DFT results

We ran PBEsol on the (0001) surface of Y2O3 (R-3c) (10.0 Å film) and found that its ionization potential (IP) is 3.60 eV.

When the (100) surface of BVS4 (I-4) (5.0 Å film) is calculated with HSE06, the ionization potential (IP) is 6.42 eV.

We ran PBE on Ga3Al2NP4(11-20) (R3m, rhombohedral) (7.5 Å thick film) and found that its ionization potential (IP) is 5.60 eV.

Measurements on HgSe (F-43m) find an ionisation energy of 5.8 eV (photoelectric threshold). We ran PBEsol on cinnabar-type HgSe(10-10) (6.2 Å thick film) and found that its ionization potential (IP) is 5.31 eV.